Computed values

[PBE0+D3(BJ)] YScIn2Al2N6 in Pm (remark: doubtful: it includes the strain energy of another functional's geometry): energy relative to the composition-weighted average of ScInAlN3 and YInAlN3 in their P3m1 forms = 11.56 meV per atom